Computed values

With r2SCAN+rVV10, we obtain for the etch step *MoO + *O → MoO2(g) (the Mo is an adatom, and takes O from the terrace) on Mo(110) with its terrace covered by 8.0 O per nm² (1.12 nm² cell) (remark: not checked against measurements; the initial surface has a lower form; the open-shell product is less sure) an energy of reaction with the products at infinite separation of 4.97 eV.
With r2SCAN+rVV10, we obtain for the etch step (*Si)Si(OH)3 + OH(g) → *Si• + Si(OH)4(g) (OH• breaking the last Si-Si back bond; once the site has reacted with 2 H2O) on Si(100)-(2×1), with one H on each dimer atom (1.18 nm² cell) (remark: not checked against measurements) a ΔE_rxn (separated reactants → separated products) of -3.08 eV.
With RPBE//rev-vdW-DF2, we obtain for the reaction SiH2I* → SiHI* + H* on Si-terminated IrSi(011) (axes b < a < c) (remark: not checked against measurements) a reaction energy E_rxn, non-interacting separate adsorbates of -0.22 eV.
With r2SCAN+rVV10//rev-vdW-DF2, we obtain for decomposition of surface-bound CO into carbon and O adatoms on Ru(0001) (remark: not checked against measurements) a reaction energy E_rxn, non-interacting separate adsorbates of -0.44 eV.
With r2SCAN+rVV10, we obtain for the reaction [C6H4N3]* + MoO2Cl2 → Cl* + [C6H4N3]MoO2Cl at a full inhibitor layer of benzotriazole (bound by benzotriazole + OH* → C6H4N3* + H2O; 2.1 per nm²), less one molecule per cell, on amorphous SiO₂ film surface with an areal OH density of 4.1/nm² (1.45 nm² cell) (remark: not checked against measurements; one patch of a glass that a learned potential made; the reference layer relaxed to a lower form; the separated products may be too high; the slab has a lower form) a ΔE_rxn (separated reactants → separated products) of 0.84 eV.
Calculations on the etch step (*Ge)2(*SiF)GeF + F2(g) → (*Ge)(*SiF)GeF2 + *GeF (F2 breaking the Ge-Ge back bond) on Si₀.₅Ge₀.₅(100)-(2×1) with its dimer atoms each bearing one F (1.22 nm² cell) with ωB97M-V//r2SCAN+rVV10 (remark: not checked against measurements; one random arrangement of the alloy) yield a product energy with respect to the separated reactants of -5.83 eV.
Calculations on the reaction Ti(CH3NCH2)(N(CH3)2)3* → Ti(N(CH3)2)3* + CH3NCH2* on Si-terminated C49-TiSi2(021) (axes a < c < b) with r2SCAN+rVV10//rev-vdW-DF2 (remark: this method puts whole depositions too far uphill) yield a reaction energy E_rxn, non-interacting separate adsorbates of -0.14 eV.
Calculations on the reaction O-H* + Hf(OiPr)4 → O-Hf(OiPr)3* + iPrOH (Hf(OiPr)4 = tetraisopropoxohafnium) on β-Si₃N₄(0001) surface with OH and NH densities of 6.0 and 6.0 nm⁻², respectively (1.50 nm² cell) with rev-vdW-DF2//r2SCAN+rVV10 (remark: not checked against measurements; the slab has a lower form) yield a reaction energy before product desorption, relative to the separated reactants of -1.41 eV, a ΔE_rxn (separated reactants → separated products) of -0.63 eV and an energy cost of desorbing the volatile by-product of 0.77 eV.
With r2SCAN+rVV10, we obtain for the reaction O-H* + MoCl5 → O-MoCl4* + HCl at a full inhibitor layer of acetic acid (bound by AcOH + OH* → C2H3O2* + H2O; 6.7 per nm²), less one molecule per cell, on amorphous HfO₂ film surface with an areal OH density of 6.7/nm² (1.19 nm² cell) (remark: not checked against measurements; a surface atom is drawn up, over an unknown barrier; one patch of a glass that a learned potential made; other bonds change too) a reaction energy before product desorption, relative to the separated reactants of -1.50 eV and a ΔE_rxn (separated reactants → separated products) of -1.05 eV.
Calculations on the reaction HBpin → B(pin)* + H* (HBpin = pinacolborane) on clean Cu(111) (0.88 nm² cell) with optB88-vdW//r2SCAN+rVV10 (remark: not checked against measurements) yield a reaction energy before product desorption, relative to the separated reactants of -0.42 eV.
Calculations on CCHCHC* → 2 CHC* on Si-terminated NbSi₂(101̄2) with optB88-vdW//rev-vdW-DF2 (remark: not checked against measurements) yield a reaction energy E_rxn, non-interacting separate adsorbates of -0.03 eV.
Calculations on cleavage of iodine from surface-bound SiI₂CH₃, with SiICH₃ and I both staying adsorbed, on Mo₃Si(110) terminated by silicon with optB88-vdW//rev-vdW-DF2 (remark: not checked against measurements) yield a reaction energy E_rxn, non-interacting separate adsorbates of 0.03 eV.
Calculations on CH₃CCHC(ads) → CH₂CCHC(ads) + H(ads) on CoSi(100) with mixed Co/Si termination with rev-vdW-DF2 (remark: not checked against measurements) yield a reaction energy E_rxn, non-interacting separate adsorbates of 0.48 eV.
Calculations on the reaction Al(CH3CH(CH2)CH3)Br2* → AlBr2* + CH3CH(CH2)CH3* on Al-terminated Al3Ta(110) with rev-vdW-DF2 (remark: this method puts whole depositions too far uphill) yield a reaction energy E_rxn, non-interacting separate adsorbates of 0.54 eV.
With r2SCAN+rVV10//rev-vdW-DF2, we obtain for the reaction Ni(iPr-amd)* → Ni(CH3CH(CH3)NC(CH2)NCH(CH3)CH3)* + H* on Ni/Si-terminated NiSi(111) (iPr-amd: N,N'-diisopropylacetamidinate) (remark: this method puts whole depositions too far uphill) a reaction energy E_rxn, non-interacting separate adsorbates of -0.01 eV.
Calculations on C₂H₆(ads) → C₂H₅(ads) + H(ads) on TiSi(210) (Si termination, b < c < a setting) with RPBE//rev-vdW-DF2 (remark: not checked against measurements) yield a reaction energy E_rxn, non-interacting separate adsorbates of 0.73 eV.
Calculations on CH₃N(CH₂)CH₃* → CH₃N(CH₂)CH₂* + H* on Ni(111) with RPBE//rev-vdW-DF2 (remark: not checked against measurements) yield a reaction energy E_rxn, non-interacting separate adsorbates of 0.18 eV.
Calculations on the reaction [S]* + Si2Cl6 → Cl* + [S]Si(SiCl3)Cl2* at a full inhibitor layer of butanethiol (bound by BuSH → C4H9* + S* + ½ H2; 2.7 per nm²) on clean W(110) (1.48 nm² cell) with r2SCAN+rVV10 (remark: not checked against measurements) yield a reaction energy before product desorption, relative to the separated reactants of -0.07 eV.
Calculations on the reaction H* + H* → H2(g) (recombinative desorption) at neighbouring atoms of two dimers in one row (Si-H and Si-H) on otherwise clean Si(001)-2×1, with one P atom as the first atom's partner in its dimer (2.36 nm² cell) with r2SCAN+rVV10 (remark: not checked against measurements; a bare dimer is flat rather than buckled in some state) yield an E_rxn to fully separated products of 2.12 eV, an energy change of reaction up to the adsorbed products of 2.14 eV and an energy needed to release the adsorbed product into the gas phase of -0.02 eV.
Calculations on the formation of adsorbed EtCp and SiI₃ from adsorbed cyclo[C(CH₂CH₃)(SiI₃)CHCHCHCH] on nickel-terminated delta-Ni₂Si(100) (axis convention b < a < c) with optB88-vdW//rev-vdW-DF2 (remark: not checked against measurements) yield a reaction energy E_rxn, non-interacting separate adsorbates of -2.23 eV.
Calculations on the reaction 2 Bi (top layer) → Bi2(g) + a dimer vacancy (desorption of a group V dimer) at the two atoms of one dimer (bare Bi and bare Bi) on clean Ge(001)-2×1, with its top layer of Bi (2.56 nm² cell) with RPBE//r2SCAN+rVV10 (remark: not checked against measurements; for the first to leave a perfect terrace; its electronic state is in doubt) yield an E_rxn to fully separated products of 2.24 eV.
With rev-vdW-DF2, we obtain for the surface reaction CO₂_ads → CO_ads + O_ads on tetragonal MoSi₂(110) terminated by both Mo and Si atoms (remark: not checked against measurements) a reaction energy E_rxn, non-interacting separate adsorbates of -1.32 eV.
With rev-vdW-DF2//r2SCAN+rVV10, we obtain for the reaction Mo(PhEt)2 → C16H19Mo* + H* (by C-H scission, on the surface's metal atoms; Mo(PhEt)2 = bis(ethylbenzene)molybdenum) at a full inhibitor layer of acetylacetone (enol) (bound by Hacac → C5H7O2* + ½ H2; 3.4 per nm²), less one molecule per cell, on clean TiN(100) surface (1.78 nm² cell) (remark: not checked against measurements; a product has no bond to the surface, and might desorb; its electronic state is in doubt) a reaction energy before product desorption, relative to the separated reactants of 1.04 eV.
With rev-vdW-DF2//r2SCAN+rVV10, we obtain for the reaction H* + H* → H2(g) (recombinative desorption) at the two atoms of one dimer (Si-H and Si-H) on H-passivated Si(001)-(2×1) with a single Sn atom in the closest equivalent top-layer position that has no bond to the reaction site (2.36 nm² cell) (remark: not checked against measurements) an E_rxn to fully separated products of 1.95 eV, an energy change of reaction up to the adsorbed products of 1.89 eV and an energy needed to release the adsorbed product into the gas phase of 0.06 eV.
With HSE06-D3(BJ)//r2SCAN+rVV10, we obtain for the reaction O-H* + Ru(chd)(CO)3 → O-Ru(CO)3(chd·H)* (Ru(chd)(CO)3 = tricarbonyl(1,3-cyclohexadiene)ruthenium) on amorphous MoO₃ with an OH density of 4.1 nm⁻², as a model of native Mo oxide (1.46 nm² cell) (remark: not checked against measurements; one patch of a glass that a learned potential made) a reaction energy before product desorption, relative to the separated reactants of -1.14 eV.
With rev-vdW-DF2, we obtain for the reaction Rh(EtCp)(CO)2* → Rh(cyclo[C(CHCH3)CHCHCHCH])(CO)2* + H* on Rh(111) (remark: this method puts whole depositions too far uphill; a ligand is bound by another atom than usual) a reaction energy E_rxn, non-interacting separate adsorbates of -0.81 eV.
Calculations on the reaction O-H* + Ru(tmm)(CO)3 → O-Ru(CO)3(tmm·H)* (Ru(tmm)(CO)3 = tricarbonyl(trimethylenemethane)ruthenium) at a full inhibitor layer of bis(dimethylamino)dimethylsilane (bound by SiMe2(NMe2)2 + H* → SiC4H12N* + C2H7N; 1.8 per nm²), less one molecule per cell, on amorphous Al₂O₃ film surface with an areal OH density of 7.2/nm² (1.11 nm² cell) with HSE06-D3(BJ)//r2SCAN+rVV10 (remark: not checked against measurements; one patch of a glass that a learned potential made; the slab has a lower form) yield a reaction energy before product desorption, relative to the separated reactants of -0.09 eV.
With optB88-vdW//rev-vdW-DF2, we obtain for Al(CH₃CH(CH₂)CH₃)3* + NiCl₂* → Al(CH₃CH(CH₂)CH₃)3Cl* + NiCl* on the Al/Ni-terminated NiAl(110) surface (remark: this method puts whole depositions too far uphill) a reaction energy E_rxn, non-interacting separate adsorbates of 0.05 eV.
With rev-vdW-DF2, we obtain for cleavage of chlorine from surface-bound Al(CH₃)ClF, with Al(CH₃)F and Cl both staying adsorbed, on RuAl(100) terminated by aluminum (remark: this method puts whole depositions too far uphill) a reaction energy E_rxn, non-interacting separate adsorbates of 0.57 eV.
Calculations on the reaction Si-O + H2O → Si-OH + H-O of one molecule with one Si-O bond in a-HfSiO₄ (at one 1.62 Å bond picked as typical, with the attacked Si bonded to 4 O, and the leaving O to 2 Si at an angle of 140° to the bond) with PBE0-D3(BJ) on r2SCAN+rVV10 geometries (remark: the same calculation in r2SCAN+rVV10 missed its lab check on reaction energies; a learned potential made the glass; other bonds change too; the search is unsure in glasses with a metal) yield a reaction energy ΔE referenced to the isolated molecule and the bare glass, negative if favorable of 0.19 eV.
Calculations on dissociation of adsorbed SiBr₃I into SiBr₃* and I* on Si-terminated t-WSi₂(112) (tetragonal) with optB88-vdW//rev-vdW-DF2 (remark: not checked against measurements; an adsorbate has partly split) yield a reaction energy E_rxn, non-interacting separate adsorbates of -1.24 eV.
With rev-vdW-DF2, we obtain for the reaction cyclo[CH(SiI₃)CHCHCHCH]* → (Cp)* + SiI₃* on Si-terminated CoSi₂(111) (remark: not checked against measurements) a reaction energy E_rxn, non-interacting separate adsorbates of -0.79 eV.